First-principles data

When Ruddlesden-Popper Ba<sub>2</sub>ZrO<sub>4</sub> is calculated with r²SCAN, the clamped-ion dielectric permittivity ε(∞) is 4.15, the lowest optical phonon frequency is 82 cm^-1, the highest optical phonon frequency for q → 0 including the nonanalytic term is 643 cm^-1, the maximum principal refractive index n<sub>max</sub> is 2.06 and the max. principal BEC of Zr is 5.83 e.